Calculated properties

[harmonic transition-state theory on RPBE//rev-vdW-DF2] CH3OH(a) → CH3(a) + OH(a) on Ru(10-15) precovered with 8.9 × 10¹⁴ CO/cm², 1.35 nm² cell (remark: the layer rearranges into a higher form than its reference, and a lower one may exist; the search may have missed a lower arrangement of the layer): log10 of the backward rate constant in site⁻¹ s⁻¹ at 300 °C and unit coverages = 0.3, log10 of the reactive uptake coefficient at 300 °C, excluding site blocking by the layer = -20.2
[harmonic transition-state theory on RPBE//rev-vdW-DF2] reaction Ru(dmbd)* → Ru(CH3C(CH)C(CH2)CH3)* + H* on Ru/Si-terminated CsCl-type RuSi(110) precovered with 14.4 Si per nm², 0.97 nm² cell, dmbd: 2,3-dimethylbutadiene (remark: the surface itself rearranges; an adsorbed state may be short-lived; the barrier may be too high, as the path starts above the reactants' lowest state; the layer rearranges into a higher form than its reference, and a lower one may exist; the barrier may be too low, as DFT didn't follow the whole path): log10 of the backward rate constant in site⁻¹ s⁻¹ at 300 °C and unit coverages = -0.2
[harmonic transition-state theory on RPBE//rev-vdW-DF2] reaction Hf(NH2)Cp2* → HfCp2(NH)* + H* on Hf/N-terminated HfN(100) (remark: an adsorbate's ring lies on the surface, and has nearly left its metal): log10 of the backward rate constant in site⁻¹ s⁻¹ at 300 °C and unit coverages = -2.3
[harmonic transition-state theory on r²SCAN+rVV10//rev-vdW-DF2] Ni(tmeda)Cl2* + AlI2* → Ni(tmeda)Cl* + AlClI2* over Al-terminated NiAl(100), tmeda: tetramethylethylenediamine (remark: the same calculation in rev-vdW-DF2 missed its lab check on barriers; the barrier may be far too high, as the path may not begin at the reactant's lowest pose; only an estimate, as no saddle converged; further bonds break past the saddle): log10 of the backward rate constant in site⁻¹ s⁻¹ at 300 °C and unit coverages = 1.0
[harmonic transition-state theory on RPBE//rev-vdW-DF2] Al(CH3)I2(a) → Al(CH3)I(a) + I(a) on the Mo(110) facet (remark: an adsorbate has partly split; a pose with a barely broken bond is lower): log10 of the backward rate constant in site⁻¹ s⁻¹ at 300 °C and unit coverages = 8.7
[harmonic transition-state theory on optB88-vdW//rev-vdW-DF2] the reaction SiI3N(C(CH3)(NCH3))(CH3)* → SiI2N(C(CH3)(NCH3))(CH3)* + I* on Ni/Si-terminated NiSi(010) (axes b < a < c) (remark: the same calculation in rev-vdW-DF2 missed its lab check on barriers): log10 of the backward rate constant in site⁻¹ s⁻¹ at 300 °C and unit coverages = -2.5, log10 of the reaction probability per incident gas molecule at 300 °C = 0.0
[harmonic transition-state theory on r²SCAN+rVV10//rev-vdW-DF2] reaction HfCpCl3* → Hf(cyclo[CCHCHCHCH])Cl3* + H* on Si-terminated HfSi(210) (axes b < c < a) (remark: the same calculation in rev-vdW-DF2 missed its lab check on barriers; an adsorbate's ring lies on the surface, and has nearly left its metal; the barrier may be too low, as DFT didn't follow the whole path): log10 of the backward rate constant in site⁻¹ s⁻¹ at 300 °C and unit coverages = 6.5
[harmonic transition-state theory on rev-vdW-DF2] *Si3H8 + *F → *SiH3SiH2SiH2 + *HF on tetragonal MoSi2(112), Si-terminated, with 14.5 F/nm² preadsorbed, 1.24 nm² cell (remark: this method missed its lab check on clean surfaces' barriers; the surface itself rearranges; an adsorbed state may be short-lived; the layer rearranges into a higher form than its reference, and a lower one may exist; the layer has a lower arrangement that the search missed; the barrier may be far too high, as the path may not begin at the reactant's lowest pose; may include a further rebuilding of the surface): log10 of the backward rate constant in site⁻¹ s⁻¹ at 300 °C and unit coverages = -5.5